Calculated properties

Au$_3$Ge$_2$ (P$\bar{1}$, No. 2), (010) face, 10.5 Å film by DFT-HSE06 (remark: doubtful: it includes the strain energy of another functional's geometry) → E$_{surf}$ 0.5 J/m2
ZrAg$_4$ (Immm, No. 71), (001) face, 7.3 Å film by DFT-r2SCAN → E$_{surf}$ 0.9 J/m2
YNi$_4$Sb$_2$ (P4$_2$/mnm, No. 136), (001) face, 10.0 Å film by DFT-PBEsol → E$_{surf}$ 1.6 J/m2
Ir (P63/mmc), (0001) surface, 4.4 Å film by DFT-r2SCAN → E$_{surf}$ 2.5 J/m2
CdZn$_3$Se$_3$Te (P3m1, No. 156), (11$\bar{2}$0) face, 10.3 Å film by DFT-PBEsol → E$_{surf}$ 0.2 J/m2
PdIn$_2$ (Fddd, No. 70), (010) face, 9.8 Å film by BEEF-vdW (remark: doubtful: it includes the strain energy of another functional's geometry) → E$_{surf}$ 0.7 J/m2
PdAuSn (I4mm), (110) surface, 12.5 Å film by DFT-r2SCAN → E$_{surf}$ 0.5 J/m2
HfV$_3$C$_4$ (R$\bar{3}$m, No. 166), (11$\bar{2}$0) face, 4.5 Å film by MACE-MPA-0 (machine-learned potential) → E$_{surf}$ 2.6 J/m2
V$_5$Ru$_2$ (C2/m, No. 12), (100) face, 13.9 Å film by optB88-vdW (remark: doubtful: it includes the strain energy of another functional's geometry) → E$_{surf}$ 3.3 J/m2
CrIr (Pmma, No. 51), (100) face, 12.5 Å film by DFT-HSE06 (remark: doubtful: it includes the strain energy of another functional's geometry) → E$_{surf}$ 2.6 J/m2
TiTaCu (P4/nmm, No. 129), (100) face, 9.5 Å film by optB88-vdW (remark: doubtful: it includes the strain energy of another functional's geometry) → E$_{surf}$ 2.3 J/m2
YbIn3 (Pm-3m), (111) surface, 13.2 Å film by DFT-r2SCAN → E$_{surf}$ 0.8 J/m2
Hf2Zr2NbN5 (Imm2), (010) surface, 4.5 Å film by DFT-HSE06 (remark: doubtful: it includes the strain energy of another functional's geometry) → E$_{surf}$ 1.5 J/m2
Ti4SnC2Se (P-6m2), (11-20) surface, 4.8 Å film by DFT-r2SCAN → E$_{surf}$ 2.0 J/m2
B4P3As (P3m1), (11-20) surface, 6.5 Å film by DFT-r2SCAN → E$_{surf}$ 1.6 J/m2
CdHg$_4$Se$_3$Te$_2$ (Imm2, No. 44), (100) face, 6.7 Å film by DFT-PBEsol → E$_{surf}$ 0.2 J/m2